Task: estimate the DFT-r2SCAN result for Mg2NbIn4 (#139).
Answer: DOS at EF 0.46 per eV per atom

Task: estimate the DFT-r2SCAN result for FePd5Zn2 (#55).
Answer: DOS at EF 0.37 per eV per atom

Q: What does DFT-r2SCAN give for Sc6AsP3S2 (#12)?
A: The DOS at EF is 0.28 per eV per atom.

Task: estimate the DFT-r2SCAN result for Sc3Mg2Ni2 (#65).
Answer: DOS at EF 0.62 per eV per atom

Task: estimate the DFT-r2SCAN result for Pd3Te2 (#155).
Answer: DOS at EF 0.34 per eV per atom

Task: estimate the DFT-r2SCAN result for GdTl (#123).
Answer: DOS at EF 0.62 per eV per atom

Q: What does DFT-r2SCAN give for BaRu2Ge2 (Fddd)?
A: The DOS at EF is 0.27 per eV per atom.

Q: What does DFT-r2SCAN give for SrNi2Al5 (Immm)?
A: The DOS at EF is 0.31 per eV per atom.